First-principles data

Crystal; Theory; Remark; Result
Im-3m Ta(110) on C2/c CaGa4O7(100); r2SCAN+rVV10 with HSE06 band edges; this method failed a lab check: a barrier's change between two metals on one substrate; "electron barrier 0.40 eV; hole barrier 4.09 eV"
Pnnm PtGe2(010) on P21/c ZrO2(11-1); r2SCAN+rVV10 with HSE06 band edges; this method failed a lab check: a barrier's change between two metals on one substrate; "electron barrier 1.34 eV; hole barrier 3.86 eV"
a-HfO2 with a crystalline TaVC2 metal gate; r2SCAN with HSE06 band edges; "a learned potential made the glass; doubtful"; hole barrier 3.825 eV
IrGe4(0001)/V2O5(001) junction; r2SCAN+rVV10; -; "shortest distance across 1.84 Å; interface dipole -2.68 eV"
GaN covered by a-Ga0.6Mg0.4O1.11N0.12; dielectric-dependent PBE0; a learned potential made the glass; calculated insulator gap 4.469 eV
Fm-3m HoAs(100) on Pm-3m ScF3(100); r2SCAN+rVV10 with HSE06 band edges; "this method failed a lab check: a barrier's change between two metals on one substrate; 4f levels left out"; "electron barrier 0.81 eV; hole barrier 7.99 eV"
Al0.8125Ga0.1875P/AlP heterojunction, coherently strained to (110)-oriented AlP; HSE06+SOC; -; "electron barrier from the first layer into the second -0.115 eV; hole barrier from the first layer into the second 0.120 eV; calculated first layer's gap 2.245 eV; calculated second layer's gap 2.250 eV"
CsGeI3(11-20) grown on BaZnF4(010); r2SCAN+rVV10 with HSE06 band edges; -; "valence offset (film less substrate) 3.79 eV; conduction offset (film less substrate) -2.30 eV"
TiSi(210) contact to ferroelectric orthorhombic HfO2(100); r2SCAN+rVV10 with HSE06 band edges; this method failed a lab check: a barrier's change between two metals on one substrate; "electron barrier 1.95 eV; hole barrier 4.09 eV"
ScPt3 deposited on InAlAs2(001); r2SCAN meta-GGA; -; interface energy 0.72 J/m²
YGa2 deposited on Ge(100); r2SCAN with HSE06 band edges; this method failed its lab check; "electron barrier 0.35 eV; hole barrier 0.31 eV"
RuAl(110) on Li2O(111) (antifluorite structure); r2SCAN+rVV10; this method failed a lab check: a work of adhesion's change between two substrates; "work of separation 0.78 J/m²; work of adhesion (at most twice the metal's surface energy) 0.78 J/m²; contact angle 135 degrees"